Simulation summary

1. monoclinic Sr2Mn3O8 (C2/m): r²SCAN calculated E_gap 1.95 eV
2. monoclinic ZrO2 (C2/m): HSE heat of formation -3.54 eV/atom; vs observed: ZrO2 (monoclinic, P21/c): formation enthalpy -261.5 kcal/mol (298 K)
3. monoclinic RaTi2O5 (C2): r²SCAN crystallographic density Dx 6.35 g/cm³, formation energy ΔEcp relative to the most competing phases 10 meV/atom, E_coh per atom 6.46 eV/atom
4. monoclinic Cu2Al2SeS3 (C2): HSE calculated E_gap 2.85 eV
5. stannite Cu2BeSnS4: r2SCAN+rVV10 static dielectric constant κ 11.2
6. orthorhombic GdB (Cmcm): r²SCAN B0 63 GPa
7. monoclinic NaGd2Te3 (C2/m): r²SCAN atomic volume 31.0 A^3/atom
8. triclinic Sr12Fe8O27 (P-1): r2SCAN+U crystallographic density Dx 5.32 g/cm³, formation energy ΔEcp relative to the most competing phases -1 meV/atom, N(EF) 0.08 per eV per atom
9. tetragonal Cs2BaBr4 (I-42d): r2SCAN+rVV10 atomic volume 38.4 A^3/atom
10. rhombohedral Zr5C3As2 (R-3m): r²SCAN atomic volume 15.8 A^3/atom
11. tetragonal K3Nb(O2)4 (I-42m): r²SCAN calculated E_gap 3.30 eV
12. (311) monoclinic Th5Rh2 surface (C2/c): r²SCAN E_surf 1.28 J m⁻²
13. Ta4Nb4W (I4/mmm): r²SCAN heat of formation -0.03 eV/atom
14. andalusite-type Al2GeO5: HSE calculated E_gap 5.74 eV
15. B2 HfRu: r²SCAN crystallographic density Dx 13.77 g/cm³, formation energy ΔEcp relative to the most competing phases -289 meV/atom, E_coh per atom 7.19 eV/atom, N(EF) 0.17 per eV per atom
16. Ta2AsS10 (P21212): r2SCAN+D4 heat of formation -0.56 eV/atom
17. BiInS3 (Pnma), temperature: 600, bands: hse06, carriers: holes, doping: 19: r2SCAN's bands fitted to HSE06's (with spin-orbit coupling) electronic band gap used (HSE06 hybrid functional, spin-orbit effects included) 1.83 eV
18. (221) L12 HfIr3 surface: r²SCAN E_surf 2.93 J m⁻²
19. tetragonal Li2BeSiS4 (I-4): HSE calculated smallest direct band-gap energy Eg,dir 4.20 eV
20. barium tetragermanate-type BaSi4O9 (P321): HSE calculated smallest direct band-gap energy Eg,dir 6.45 eV
21. tetragonal In4GeSb2Te (I-42m): r2SCAN with the gap of HSE06, with independent particles imaginary refractive index k of the film at 193 nm 2.18, film n at 193 nm 0.93
22. orthorhombic Sc2ZrN2 (Immm): r²SCAN London penetration depth λL in the clean limit 57 nm, clean-limit coherence length (r2SCAN, with any SOC correction) 712 nm, λ⟨ω²⟩ (r2SCAN, with any SOC correction) 643 meV², logarithmic moment ω_log of the Eliashberg spectral function at the r2SCAN level, after any spin-orbit correction 32.1 meV
23. Zr3Be2B4 (P-62m): r²SCAN crystallographic density Dx 5.50 g/cm³, formation energy ΔEcp relative to the most competing phases 0 meV/atom, E_coh per atom 6.29 eV/atom, N(EF) 0.25 per eV per atom
24. Li2SiS3 (Cmc21): HSE06+D3 heat of formation -1.22 eV/atom